DFT results

compound	symmetry	method	result
Cs-Hg-Bi compound CsHg₃Bi	I4mm, #107	r2SCAN+rVV10	bulk modulus K 28 GPa
copper zinc indium selenide CuZn₂InSe₄	I4̄2m, #121	DD-RSH-CAM with spin-orbit coupling	theoretical Eg^dir − Eg (DD-RSH-CAM) 0.00 eV